DFT results

Task: estimate the r²SCAN result for a Si-centred dangling bond with O₂Si back-bonds near the interface of SiO2 grown on Si(110) (1.4 Å into the amorphous SiO2 from interface 1, total charge 0, reaction: Si-H + H′2 → Si-H′ + HH′) (remark: one path at one site in one model; only H's modes are counted; the same calculation in HSE06 missed its lab check).
Answer: zero-point vibrational energy (ZPVE) correction to the forward barrier height, with H -0.048 eV, change in forward barrier height due to zero-point energy, deuterated -0.034 eV, change in reverse barrier height due to zero-point energy, H case 0.011 eV, zero-point energy correction to the reverse barrier for deuterium 0.008 eV, ZPE correction to the reaction energy (H) -0.058 eV and change in reaction energy due to zero-point energy, deuterated -0.041 eV